DFT results

MACE-MPA-0 (machine-learned potential) predicts that Na1 Se2 Ti1 in I4̄m2, tetragonal has a formation enthalpy of -1.00 eV/atom.